Calculated properties

titanium(IV) sulfide (P-3m1, no. 164), under uniaxial strain of +1.2% in the [1-100] direction by LDA => lowest optical-branch frequency at the BZ center (negative for an imaginary mode) 192.2 1/cm
wurtzite ZnO (P63mc), +0.8% uniaxial strain along [1-100] by PBE => lowest optical-branch frequency at the BZ center (negative for an imaginary mode) 90.65 1/cm
W<sub>6</sub>Ag (Fmmm, no. 69) by EAM (force field) => lowest optical-branch frequency at the BZ center (negative for an imaginary mode) 41.27 1/cm
TiCo<sub>2</sub>Al (P4/mmm, no. 123) by SevenNet-0 (machine-learned potential) => lowest optical-branch frequency at the BZ center (negative for an imaginary mode) 109.7 1/cm
matlockite (PbFCl) by MACE-MPA-0 (machine-learned potential) => lowest optical-branch frequency at the BZ center (negative for an imaginary mode) 33.77 1/cm
Sb2Se2Te (R-3m), +1% biaxial strain in the (0001) plane by PBE+D3 => lowest optical-branch frequency at the BZ center (negative for an imaginary mode) 56.06 1/cm
Sc4GaN5 (Immm) by SevenNet-0 (machine-learned potential) => lowest optical-branch frequency at the BZ center (negative for an imaginary mode) 109.8 1/cm
GaAlAsSb (P3m1, no. 156), -1.6% (0001) biaxial strain by PBE => lowest optical-branch frequency at the BZ center (negative for an imaginary mode) 49.05 1/cm